Calculated properties

[HISS] C on Si's site with added H near the interface of nitrided SiO2 on 4H-SiC(11-20), 2.3 Å on the 4H-SiC side of interface 1 (remark: one site in one model; the passivant doesn't stay bonded at the defect; the same calculation in HSE06 missed its lab check): transition level above valence band of 4H-SiC (+1/0) = 1.89 eV, transition level above valence band of 4H-SiC (0/-1) = 2.93 eV